| formula | symmetry | functional | ΔH_mix relative to Ba4Hg2AsP3 (P1) and Ba4Zn2AsP3 (P1) [meV atom⁻¹] |
|---|---|---|---|
| ordered Ba2Zn0.25Hg0.75As0.5P1.5 | No. 1 | GGA-PBEsol | 1.463 |